r2SCANh gives In2AlP3 (space group Imm2) a volume per atom of 23.7 Å3/atom.
r2SCAN+rVV10 predicts that AlCdAgTe3 (space group I-42d, tetragonal) has a bulk modulus K of 47 GPa.
HSE06 predicts that fluor-topaz (Al2SiO4F2) has an enthalpy of formation of -3.28 eV atom⁻¹. Experiment gives it a formation enthalpy of -3084.5 kJ/mol, or -3.5521 eV/atom (topaz, 298.15 K).
r2SCAN predicts that SrSc2Te4 (space group Pnma) (gap: own, wavelength: 589, thickness: 500) has a theoretical absorption onset relative to the band gap of 0.50 eV, a theoretical Kane energy at the minimum direct band gap of 0.00 eV, a real refractive index (589 nm) of 3.77 and a birefringence Δn at 589 nm of 0.429.
r2SCAN+D4 predicts that ordered Hf0.2Ti0.8Se2 (space group C2/m, monoclinic) has an enthalpy of formation of -1.35 eV atom⁻¹.
r2SCAN+DMFT at 600 K with a fixed double counting predicts that Cr23C6-type Fe23B6 (space group Fm-3m, cubic) has a light transmittance τ_v (metal film, thickness 10 nm, DMFT) of 20 %, an E_g from paramagnetic DMFT optics of 0.0 eV, a ∫σ_DMFT(ω)dω/∫σ_band(ω)dω for ħω below 0.5 eV of 86 %, a DMFT absorption coefficient at 5000 nm of 34.7 per μm, a reflectivity at 5000 nm (DMFT) of 87 % and a solar absorptance α_s of a planar surface (DMFT) of 33 %.
r2SCAN predicts that Cd2SiO4 (space group Pnma, orthorhombic) has a bulk modulus K of 71 GPa. When Cd2SiO4 (thenardite structure, Fddd) is measured, the bulk modulus is 119.5 GPa (high-pressure structure refinement).
perturbation theory (r2SCAN) gives BaZnCl4 (space group Pnna) an electronic dielectric constant supplied to AMSET of 2.9.
PBEsol predicts that NiAs-type ScTe (space group P63/mmc) has a mass per unit volume of 5.84 g cm⁻³, a ΔE vs. competing phases of -22 meV per atom and a DOS at the Fermi level of 0.79 per eV per atom. As measured, it has a density of 5.65 g/cm³ (hexagonal, 298 K).
r2SCAN gives MgTa2N3 (space group P63/mcm) an enthalpy of formation of -1.40 eV atom⁻¹.
strained cells' stresses (r2SCAN) predicts that Y2Se2S (space group Immm, orthorhombic) has a longitudinal elastic modulus (AMSET input) of 86 GPa.
r2SCAN+rVV10 gives soda niter (NaNO3) a shear modulus G of 17 GPa and an elastic modulus of 44 GPa. Experiment gives it a shear modulus of 12 GPa (nitratine, single crystal, 298 K, isotropic average).
HSE06 with spin-orbit coupling where it matters, at 300 K gives chalcopyrite AlAgTe2 a HSE06 hole DOS mass of 0.49 mₑ.
r2SCAN predicts that InTh3 (space group Pm-3m, cubic) has a mass per unit volume of 11.06 g cm⁻³, a ΔE vs. competing phases of -12 meV per atom, an energy of cohesion of 5.28 eV atom⁻¹ and a DOS at the Fermi level of 0.97 per eV per atom.
r2SCAN predicts that GaTaRh2 (space group I4/mmm, tetragonal) has a mass per unit volume of 12.93 g cm⁻³, a ΔE vs. competing phases of -49 meV per atom, an energy of cohesion of 6.11 eV atom⁻¹ and a DOS at the Fermi level of 0.28 per eV per atom.
r2SCAN predicts that chalcopyrite MgSiAs2 (space group I-42d) has an interband spacing to the next-higher band at the electron band edge of 0.67 eV, a minimum energy spacing between the highest and second-highest valence bands near the band edge of 0.20 eV, a m_h* along the lightest direction of 0.27 mₑ, a maximum eigenvalue of the hole effective-mass tensor of 0.56 mₑ, a depth of the highest opposite-spin valence state below the valence band maximum of 0.00 eV and an energy separation to the next band at the valence band maximum of 0.28 eV.
r2SCAN gives a Hf2NdN3(0001) slab (space group P-3m1, trigonal) a work function φ of 3.35 eV.
AMSET without the carriers' screening of phonons (r2SCAN's bands fitted to HSE06's, with spin-orbit coupling) predicts that TaSr3Sb3O (space group Pnma, orthorhombic) has a fraction of hole scattering due to polar phonons in the pure crystal at 600 K of 97 %, an AMSET peak σS² along the most favorable axis divided by σS² along the least favorable axis at equal p-type doping and 600 K of 11.6, a doping-optimised p-type AMSET power factor along the most favourable axis at 600 K of 7.4 μW/(cm K²), an AMSET-predicted p-type electrical conductivity at a carrier density of 10¹⁹ cm⁻³ and T = 600 K of 9 S/cm and an AMSET carrier mobility at a p-type doping level of 10¹⁹ cm⁻³ and T = 600 K of 6 cm2/V·s.
Boltzmann equation in the hybrid HSE06, with Ni's mass set to 24.3 gives NiMg3O4 (space group Pm-3m, cubic) (temperature: 300, mass of: Ni, mass: 24.3) (remark: without scattering by spins) a b-axis lattice thermal conductivity κ_lat at room temperature with mass substitution on one element (HSE06, phonon BTE) of 58.02 W m⁻¹ K⁻¹ and a lattice thermal conductivity along the c axis at room temperature (BTE, HSE06) with the atomic mass of one element altered of 58.02 W m⁻¹ K⁻¹.
r2SCAN+rVV10 gives Bi2SnMg (space group I-42d, tetragonal) a luminous transmittance in daylight (10 nm film) of 37 %, a plasmonic FOM (−Re ε/Im ε) at 1064 nm of 0.00, a reflectance at 1064 nm of 48 % and a reflectance difference between polarizations at 1064 nm of 3 points.
r2SCAN gives a GaInZn3O6(11-23) slab (space group R3m, rhombohedral) a surface energy σ of 1.39 J/m2.
r2SCAN predicts that CdHg2S3 (space group Imm2, orthorhombic) (temperature: 300) has a κ_ph ∥ c (300 K, BTE, r2SCAN) of 0.74 W m⁻¹ K⁻¹.
r2SCAN+U gives NiB4O7 (space group Cmcm, orthorhombic) a mass per unit volume of 3.97 g cm⁻³ and a ΔE vs. competing phases of 5 meV per atom.
Boltzmann equation in r2SCAN predicts that PtSr4O6 (space group R-3c, rhombohedral) has a relative coherence contribution to the lattice thermal conductivity at room temperature (BTE, r2SCAN) of 9.25 %, a ratio of κ_L in the most conductive direction to that in the least conductive at room temperature (Boltzmann transport, r²SCAN) of 1.22, a smallest eigenvalue of the κ_L tensor at room temperature (r2SCAN-BTE) of 3.44 W m⁻¹ K⁻¹, a mean relative phonon linewidth at room temperature (BTE, r2SCAN) of 1.89 % and an isotropic average of the lattice thermal conductivity at room temperature at the r2SCAN level of 3.69 W m⁻¹ K⁻¹.